{"compound": "Ag", "space_group": "Fm3̄m, cubic", "system": "free-standing 1.19 nm thick (111) film, thickness: 5 atomic layers, adsorbate: H (ordered, top side only), coverage: 6.9 atoms/nm²", "method": "PBEsol on rescaled r²SCAN geometries", "remark": "not checked against measurements", "hydrogen adsorption energy ΔE_ads per adatom (referenced to ½ H₂, negative if favorable, without zero-point correction) [eV]": -0.02}